CuTiNS (R-3m); r2SCAN; ΔEf -1.04 eV/atom
ordered Ag2CdSi0.5Ge0.5S4 (Pm), (001)-plane biaxial strain: +1%; PBEsol; effective mass of electrons 0.15 m_e
PdCo2PtGe2 (P3m1); LDA; average DOS within approximately ±0.2 eV of the Fermi level 0.719 states/eV per atom
Mo2Al3 (I4/mmm); MACE-MPA-0 (machine-learned potential) (remark: without LO-TO splitting); highest phonon wavenumber at q = 0 (without LO–TO splitting) 325 cm-1